crystal	space group	system	theory	remark	result
methylated amorphous SiO2 (a model of SiOCH), with 2.8 Si-CH3 and 1.4 OH per nm², carrying the product of O-H* + Ru(tmm)(CO)3 → O-Ru(CO)3(tmm·H)*	-	H2 adsorbed, 1.45 nm² cell	transition-state theory on ωB97M-V//r2SCAN+rVV10	not checked against measurements; one patch of a glass that a learned potential made; the precursor's own reaction is doubtful; the slab may have a lower form	lg(k_des/s⁻¹), molecular desorption, T = 150 °C 12.8; lg(k_des/s⁻¹), molecular desorption, T = 250 °C 12.8; lg(k_des/s⁻¹), molecular desorption, T = 350 °C 12.7; lg(k_des/s⁻¹), molecular desorption, T = 450 °C 12.7
beta-trisilicon tetranitride	P6_3/m, No. 176	Fe_{i}, q = +1, S = 3/2, approximately S6 symmetry	r2SCAN on HSE06 geometries	-	combined contribution of all iron atoms to the net spin magnetisation 2.91 electrons; combined contribution of all nitrogen atoms to the net spin magnetisation 0.12 electrons; combined contribution of all silicon atoms to the net spin magnetisation -0.04 electrons
wurtzite AlN	P63mc	interstitial H next to interstitial N, charge -1, spin 1/2, about Cs symmetry, nucleus: Al with 5 N at 1.92 to 1.99 Å, 1.94 Å from the atom with the most spin, mean of 2 alike	DFT-HSE06	this charge is never the stable one	²⁷Al nuclear quadrupole coupling constant (NQCC) 4.07 MHz; η_EFG 0.70; Voronoi spin population of the atom 0.003 electrons; Ns↑ − Ns↓ in the atom's PAW sphere -0.003 electrons; spin-up minus spin-down p occupation in the atom's PAW sphere 0.001 electrons; d-orbital spin population in the atom's PAW sphere 0.006 electrons
gas-phase reaction Al(CH3)Cl2 → AlCl + CH3Cl	-	-	optB88-vdW//PBE0-D3(BJ)	not checked against measurements	heat of reaction, ΔH, at 298 K 271.9 kJ/mol
amorphous Al2O3 with 7.2 OH groups/nm²	-	Cl atom (bonded to Hf; accepting an H bond from O; Cl-Hf 2.50 Å) of intact adsorbed HfCl4, 0.90 nm⁻² coverage	r2SCAN ΔSCF on r2SCAN+rVV10 geometries	its lab check passed, but had no case like this; one small patch, and a learned potential made the glass; the surface is metastable, as it has a lower form; a bond of the surface opens	Cl 2p3/2 BE (vs. E_vac of the adsorbate-free surface, one-point calibration to experiment) 203.46 eV
aqueous conversion of [Mn(HO2)(H2O)5]⁺ (octahedral, sextet, ligand bound by 1 O, protonated at O) to [Mn(H2O2)(OH)(H2O)3]⁺ (trigonal bipyramidal, sextet, ligand bound by 1 OH, protonated at O and coordinated O)	-	balanced by liquid water; ligand, in any protonation state: peroxide	r2SCAN-D4/SMD//B3LYP-D4 with no outer waters	not checked against measurements	change in standard Gibbs free energy at 25 °C 17.1 kJ/mol
gas-phase dissociative ionization e⁻ + SiMe2(OH)2 → SiMe2(OH)⁺ + OH + 2 e⁻	-	-	PBE0-D3(BJ)//ωB97X-D3(BJ)	not checked against measurements	Eth (thermochemical, 0 K) 11.71 eV
amorphous In-Ga-Zn oxide (In:Ga:Zn = 3:2:1)	-	O atom (bonded to 2 In and 1 Ga; 3.32 Å from the defect) at an O vacancy holding one H (charge +1; as H on metal; the missing O was bonded to 3 In and 1 Ga; nearest metals Ga at 2.1 Å, In at 2.2 Å, In at 2.3 Å, In at 2.6 Å and Zn at 3.6 Å)	HSE06 on r2SCAN geometries	such values missed their lab check; a learned potential made the glass	¹⁷O C_Q 5.98 MHz
7 at.% F-doped silica glass (SiOF) modeled as Si36F8O68	-	reaction Si-F + HCl → Si-Cl + HF of one molecule with one Si-F bond, attack at a single representative 1.58 Å bond, on a four-coordinate Si with F at 1.58 Å and O at 1.60, 1.60 and 1.62 Å, departing F bound to 1 Si	rev-vdW-DF2 on r2SCAN+rVV10 geometries	the same calculation in r2SCAN+rVV10 missed its lab check on reaction energies; the glass is a bond-switching model	energy of reaction (referenced to the free gas and pristine glass, with the byproduct desorbed to the gas phase, negative when favorable) 0.59 eV
ionizing collision of an electron with a free BeH2 molecule producing BeH + H⁺ + 2e	-	-	B2GP-PLYP-D3(BJ)//ωB97X-D3(BJ)	not checked against measurements	Eth (thermochemical, 0 K) 17.45 eV
gas-phase dissociative electron attachment e⁻ + TeCl(OMe) → TeCl + OCH3⁻	-	-	PBE0-D3(BJ)//ωB97X-D3(BJ)	not checked against measurements	Eth (thermochemical, 0 K) 0.69 eV
N on O's site in a stack of amorphous HfO2 between TiN(111) electrodes with 5.2 more O per nm²	-	distance to the outermost electrode plane 1.3 Å, interface 1, neighbours: 1 Hf, 3 Ti, sheet density 8.6×10¹³ cm⁻²	LAK	one site in one model; includes a wider rearrangement of the stack; not checked against measurements	defect formation energy for electrons exchanged with the electrode Fermi level, with respect to N2 and O2 molecules 0.36 eV
Si(100)-(2×1), with one H on each dimer atom	-	reaction Si-H* + Mo(NMe2)4 → Si-NMe2* + MoH(NMe2)3 (Mo(NMe2)4 = tetrakis(dimethylamido)molybdenum), 1.18 nm² cell, gas at 10 Pa	transition-state theory on HSE06-D3(BJ)//r2SCAN+rVV10	r2SCAN+rVV10 missed its lab check on sticking probabilities; an electron probably moves on adsorption; from a constrained structure, not a true saddle; with estimated vibrations	decadic logarithm of the rate coefficient in s⁻¹ for reaction out of the adsorbed state at 250 °C 1.7
polar orthorhombic (Pca21) HfO2 with Ta on 12.5% of the cation sites and compensating vacancies on 3.12% of the cation sites	-	stress-free, one quasi-random Hf27Ta4O64 cell, uniform polarization reversal through the tetragonal structure	r2SCAN+rVV10	not checked against measurements; the tetragonal structure is distorted	activation barrier for ferroelectric switching 74.9 meV per formula unit; reaction energy of polarization switching, E_final − E_initial, without dopant rearrangement 3.6 meV per formula unit; switched charge density along c divided by two (Ps) 56.1 μC cm⁻²
elemental rhodium (Rh)	Fm-3m, No. 225	free-standing 0.66 nm thick (111) film, 3-atomic-layer slab, ordered O adsorption on the top side at a coverage of 8 × 10¹⁴ atoms/cm²	RPBE on rescaled r2SCAN geometries	not checked against measurements	adsorption energy per O atom relative to ½ O2 (negative = bound, no ZPE) -1.42 eV
amorphous In-Ga-Zn-O (In:Ga:Zn = 2:1:1)	-	In atom (with a share of the trapped electrons; neighbours O at 2.14, 2.19, 2.22, 2.29 and 2.53 Å; nearest metal Zn at 2.85 Å; 1.84 Å from the defect) at an O vacancy (charge 0; the missing O was bonded to 3 In and 1 Zn; nearest metals In at 1.8 Å, In at 2.0 Å, Zn at 2.1 Å, In at 2.6 Å and Ga at 3.3 Å)	LAK ΔSCF on r2SCAN geometries	not checked against measurements; a learned potential made the glass	In 3d core-level binding energy shift relative to the In average in the defect-free film -0.57 eV
monoclinic ZrO2, space group P21/c, with Ti substituted on 25% of the cation sublattice	-	relaxed lattice parameters and positions (zero stress), one Zr24Ti8O64 SQS, no configurational averaging	r2SCAN+rVV10	not checked against measurements	average ion-clamped dielectric constant ε∞ 5.30
O interstitial in amorphous In-Ga-Zn-O (In:Ga:Zn = 2:1:2)	-	at a site where it rests at charge 0 as a peroxide ion, with O bonded to Zn at 2.10 Å, In at 2.20 Å, In at 2.21 Å, and O bonded to In at 2.28 Å, In at 2.41 Å, In at 2.51 Å, Fermi level at the conduction band minimum, against ½O2	DFT-HSE06	a learned potential made the glass; not checked against measurements, and a related check on crystals missed; one site in one model	formation energy at charge 0 0.95 eV; formation energy at charge -2 -0.83 eV
Ti-doped ZnO (P63mc, 6.25% of Zn sites substituted, 2.6×10²¹ cm⁻³)	-	neutral dopants in a periodic supercell, undoped r2SCAN lattice parameters, without SOC	DFT-r2SCAN	not checked against measurements	mean energy of the lowest majority-spin Ti d level in the conduction band (above the valence band edge) 2.99 eV; bottom of the lowest majority-spin Ti d level in the conduction band (above the valence band edge) 2.73 eV; top of the lowest majority-spin Ti d level in the conduction band (above the valence band edge) 3.12 eV; electron filling of the lowest-lying majority-spin titanium d level within the conduction band 46 %; share on Ti of the lowest majority-spin Ti d level in the conduction band 83 %
amorphous ternary oxide containing indium and zinc in a mole ratio of 1 to 1	-	O atom (bonded to 2 In and 2 Zn at 2.01 to 2.31 Å), pristine, quenched model 3	DFT-r2SCAN	such values missed their lab check; a learned potential made the glass	¹⁷O C_Q -1.77 MHz; quadrupolar asymmetry 0.68
wolfram (W)	Im-3m, No. 229	vanadium at a substitutional site	LAK + defect scattering theory	spin-orbit coupling would change it	dρ_0/dc (c → 0) 0.207 μΩ cm per at.%
atomic O adlayer on Si-terminated hexagonal MoSi2(10-11)	-	A = 1.07 nm²	r2SCAN+rVV10//rev-vdW-DF2	not checked against measurements; the surface itself rearranges	mean reaction energy per adsorbate for forming the adlayer from O2(g), at 11.2 nm⁻² -3.86 eV; mean reaction energy per adsorbate for forming the adlayer from O2(g), at 13.1 nm⁻² -3.85 eV; mean reaction energy per adsorbate for forming the adlayer from O2(g), at 15.0 nm⁻² -3.80 eV; mean reaction energy per adsorbate for forming the adlayer from O2(g), at 21.6 nm⁻² -3.74 eV
decomposition of surface-bound CH3CH2OH to surface-bound CH2CH2OH and H on Mo(110) with 5.3 coadsorbed Br atoms per nm²	-	A = 1.12 nm²	r2SCAN+rVV10//rev-vdW-DF2	not checked against measurements; the layer rearranges into a higher form than its reference, and a lower one may exist	reaction energy E_rxn, non-interacting separate adsorbates -0.11 eV
elemental ruthenium (Ru)	P6_3/mmc, No. 194	jump of one solute Sn atom into a neighboring Ru vacancy, 2.64 Å hop along (0.33, 0.67, 0.5) in fractional coordinates	RPBE	not checked against measurements	migration energy Em 0.76 eV
gas-phase dissociative electron attachment e⁻ + Sc(vinyl)Cl2 → ScCl2 + C2H3⁻	-	-	ωB97M-V//ωB97X-D3(BJ)	not checked against measurements; unsure, as CCSD(T) disagrees	Eth (thermochemical, 0 K) 2.81 eV
indium gallium zinc oxide (InGaZnO4)	P2/m, No. 10	Li_{Zn}, Ga and Zn ordered in rows, charge +1, spin 1, about C1 symmetry, nucleus: Ga with 5 O at 1.87 to 2.13 Å, 1.91 Å from the atom with the most spin	PBEsol on HSE06 geometries	the isotropic part lacks core polarization	Fermi contact term for ⁶⁹Ga -35.0 MHz; anisotropic part (A∥ − a_iso)/2 of the ⁶⁹Ga hyperfine interaction -0.47 MHz
In,Ta-codoped polar orthorhombic ZrO2 (Pca2₁) with 3.12% In and 3.12% Ta on the cation sites	-	zero stress, single Zr30InTaO64 SQS cell, homogeneous polarization switching with polar and spacer layers interchanged	DFT (LDA)	not checked against measurements	reaction energy of polarization switching, E_final − E_initial, without dopant rearrangement -0.5 meV per formula unit; switched charge density along c divided by two (Ps) 56.3 μC cm⁻²
the reaction Ir(C2H4)2(acac)(g) + 3 (CH3)2NNH2(g) → Ir(s) + 3 CH3NCH2(g) + 2 C2H4(g) + 3 HCN(g) + 2 CO(g) + 13/2 H2(g)	-	acac: acetylacetonate	rev-vdW-DF2	this method missed its lab check, putting depositions too far uphill	electronic energy change of the reaction, ΔE 8.47 eV; ΔG_rxn (200 °C, each gas at 1 bar) -2.27 eV; ΔG_rxn (300 °C, each gas at 1 bar) -4.08 eV; ΔG_rxn (400 °C, each gas at 1 bar) -5.91 eV
Mo3Al	Pm-3n	off-center C on Mo's site	DFT-PBEsol	not checked against measurements	relative formation energy of C (most stable site = 0) under extreme Mo-rich conditions, at which a native defect forms at no energy cost 1.84 eV; relative formation energy of C (most stable site = 0) under extreme Al-rich conditions, at which a native defect forms at no energy cost 1.16 eV; formation energy relative to the most stable C site, at the midpoint of the chemical potential range 1.50 eV
the reaction AlClF2* → AlF2* + Cl* on Al/Ni-terminated NiAl(110)	-	-	harmonic transition-state theory on r2SCAN+rVV10//rev-vdW-DF2	the same calculation in rev-vdW-DF2 missed its lab check on barriers; the saddle has no imaginary mode on a rigid slab	base-10 logarithm of the forward reaction rate constant in s⁻¹ at 200 °C 7.2; base-10 logarithm of the forward reaction rate constant in s⁻¹ at 300 °C 8.2; base-10 logarithm of the forward reaction rate constant in s⁻¹ at 400 °C 8.9; log10(k_rev/s⁻¹) at 300 °C, per site at unit coverages 11.1; log10 of the reactive sticking coefficient at 300 °C 0.0
H-containing amorphous SiOCN (11 at.% H, simulated as Si40O40N18C10H14)	-	reaction Si-O + HF → Si-F + H-O of one molecule with one Si-O bond, at one 1.65 Å bond picked for a low transition state, with the attacked Si bonded to 1 O, 2 N and 1 C, and the leaving O to 2 Si at an angle of 121° to the bond	r2SCAN+rVV10	the glass is a bond-switching model	zero-point vibrational energy correction for the pre-reactive complex with respect to the separated molecule and glass 0.07 eV; reaction-energy zero-point correction ΔZPE (free gas and pristine glass as reference) 0.10 eV
O at the Σ27 (115)[1-10] symmetric tilt grain boundary in fcc Cu	-	interstitial impurity, 3.01 impurity atoms per nm²	LAK + Landauer transport	the same calculation in r2SCAN missed its lab check on pure metals' clean boundaries; may depend on the cell's size; may not be converged	ΔγGB (specific resistance change from the clean GB) 0.242 fΩ m²; RA 0.366 fΩ m²; average reflection probability R 29.2 %; Landauer conductance divided by cross-sectional area 0.7975 ×10¹⁵ S/m²